r2SCAN+rVV10 gives the reaction Y* + WF6(g) → [1 W in Y's place, with 3 F adsorbed]* + YF3(g) at a top Y atom (originally bonded to 5 O) on clean bixbyite Y2O3(111) (cell area 1.94 nm²) (remark: not checked against measurements) a reaction energy for the conversion step of -4.83 eV. HSE06-D3(BJ)//r2SCAN+rVV10 predicts that the reaction Al* + Ga(CH3)3(g) → [1 Ga in Al's place]* + Al(CH3)3(g) at a top Al atom (originally bonded to 3 O) on clean α-Al2O3(0001) surface (cell area 1.37 nm²) (remark: not checked against measurements) has a reaction energy for the conversion step of 2.26 eV. HSE06-D3(BJ)//r2SCAN+rVV10 predicts that the reaction Hf* + WCl6(g) → [1 W in Hf's place, with 2 Cl adsorbed]* + HfCl4(g) at a top Hf atom (originally bonded to 6 O) on bare monoclinic HfO2(-111) (1.31 nm² cell) (remark: not checked against measurements) has a reaction energy for the conversion step of -2.24 eV. rev-vdW-DF2//r2SCAN+rVV10 predicts that the reaction Zr* + WCl6(g) → [1 W in Zr's place, with 2 Cl adsorbed]* + ZrCl4(g) at a top Zr atom (originally bonded to 6 O) on bare monoclinic ZrO2(-111) (1.33 nm² cell) (remark: not checked against measurements) has a reaction energy for the conversion step of -1.89 eV. rev-vdW-DF2//r2SCAN+rVV10 gives the reaction Zn* + B(CH3)3(g) → [1 B in Zn's place, with 1 CH3 adsorbed]* + Zn(CH3)2(g) at a top Zn atom (originally bonded to 3 O) on pristine wurtzite ZnO(10-10) (cell area 1.34 nm²) (remark: not checked against measurements) a reaction energy for the conversion step of -1.11 eV. ωB97M-V//r2SCAN+rVV10 predicts that the reaction Ga* + NbF5(g) → [1 Nb in Ga's place, with 2 F adsorbed]* + GaF3(g) at a top Ga atom (originally bonded to 3 O) on bare β-Ga2O3(010) (1.37 nm² cell) (remark: not checked against measurements; the surface is metastable, as it has a lower form) has a reaction energy for the conversion step of -2.03 eV. r2SCAN+rVV10 predicts that the reaction Ti* + TaCl5(g) → [1 Ta in Ti's place, with 1 Cl adsorbed]* + TiCl4(g) at a top Ti atom (originally bonded to 5 O) on adsorbate-free anatase TiO2(101) (cell area 1.55 nm²) (remark: not checked against measurements) has a reaction energy for the conversion step of -1.15 eV. ωB97M-V//r2SCAN+rVV10 gives the reaction Sn* + SiF4(g) → [1 Si in Sn's place]* + SnF4(g) at a top Sn atom (originally bonded to 5 O) on bare rutile-phase SnO2(110) slab (cell area 1.29 nm²) (remark: not checked against measurements; sensitive to the slab's thickness) a reaction energy for the conversion step of 3.29 eV. RPBE//r2SCAN+rVV10 gives the reaction Cu* + AlCl3(g) → [1 Al in Cu's place, with 1 Cl adsorbed]* + CuCl2(g) at a top Cu atom (originally bonded to 3 O) on bare CuO(111) (1.39 nm² cell) (remark: not checked against measurements; a lower magnetic state may exist; its electronic state is in doubt; r2SCAN+rVV10 distorts this crystal's cell) a reaction energy for the conversion step of -0.29 eV. rev-vdW-DF2//r2SCAN+rVV10 predicts that the reaction La* + WF6(g) → [1 W in La's place, with 3 F adsorbed]* + LaF3(g) at a top La atom (originally bonded to 6 O) on clean hexagonal La2O3(0001) surface (cell area 1.20 nm²) (remark: not checked against measurements) has a reaction energy for the conversion step of -3.56 eV. rev-vdW-DF2//r2SCAN+rVV10 gives the reaction In* + SiBr4(g) → [1 Si in In's place, with 1 Br adsorbed]* + InBr3(g) at a top In atom (originally bonded to 5 O) on bare bixbyite In2O3(111) (1.78 nm² cell) (remark: not checked against measurements) a reaction energy for the conversion step of -2.86 eV. r2SCAN+rVV10 predicts that the reaction Si* + 2 B(CH3)3(g) → [2 B in Si's place, with 2 CH3 adsorbed]* + Si(CH3)4(g) at a top Si atom (originally bonded to 4 O) on a-SiO2, 1.4 free OH per square nanometre (cell area 1.45 nm²) (remark: not checked against measurements; a state may be metastable; one patch of a glass that a learned potential made; the site is in a strained three-membered ring; the surface is metastable, as it has a lower form) has a reaction energy for the conversion step of -2.44 eV.